Sr12Fe8O27 [P-1, #2]; r2SCAN+U; G 75.2 GPa; modulus of elasticity in tension 190 GPa; Poisson coefficient 0.26; crystal density 5.32 g cm⁻³; incompressibility K 133 GPa; universal anisotropy factor AU 0.06